crystal  space group  theory  remark  result
orthorhombic Sn₂VO₆  Pnma, no. 62  r2SCAN+U+rVV10  the magnetic order is undecided  largest atomic moment 0.78 μB; magnetisation 0.11 T; lead of parallel spins over the best other order 0.0 meV per magnetic atom
monoclinic VCrMn₄Co₆B₆  Pm, no. 6  r2SCAN meta-GGA  -  largest atomic moment 3.01 μB; magnetisation 1.38 T; size of the spin polarisation at Fermi level 40 %; lead of parallel spins over the best other order 17 meV per magnetic atom